Simulation summary

r2SCAN + T-matrix and Boltzmann transport run on wurtzite GaN, F dopant on a N site (F_N), defect charge +2, conc. 1E20 cm-3, w/o free-carrier scattering, directional avg. (remark: this method missed its lab check on dopants that give free carriers; the defect's scattering is probably a little low) finished: lattice thermal conductivity at 300 K (free paths limited by boundaries to 20 nm) = 15.6 W/(m K), lattice thermal conductivity at 300 K (free paths limited by boundaries to 100 nm) = 32.1 W/(m K), lattice thermal conductivity at 300 K (free paths limited by boundaries to 1000 nm) = 61.1 W/(m K)
optB88-vdW//r2SCAN+rVV10 run on a-Al2O3 with an OH site density of 7.2 sites/nm², pivalic acid adsorbed, supercell area of 1.11 nm² (remark: not checked against measurements; includes a surface proton's move; one patch of a glass that a learned potential made; the slab has a lower form) finished: molecular adsorption energy (negative if bound) = -1.57 eV